Calculated properties

Task: estimate the PBE0-D3(BJ)/SMD//B3LYP-D4 result for the silicon nitride wet-etch step in which aqueous HF with H₃PO₄ breaks the Si-N bond of the model cluster Si(NH₂)₂(OH)-N(SiH₃)₂ (associative mechanism, 3 additional explicit waters, preformed etchant complex at 1 mol/L) (remark: this method missed its lab check).
Answer: Gibbs free energy of the Si–N-cleavage TS7 relative to the free reactants at 25 °C -47.7 kJ/mol and ΔG of the product complex vs. separated reactants (25 °C) -102.9 kJ/mol